Simulation summary

intermetallic Mn4Co5Ga (P4/mmm, tetragonal)
functional: DFT (r2SCAN)
magnetic moment per atom: 0.00 Bohr magnetons per atom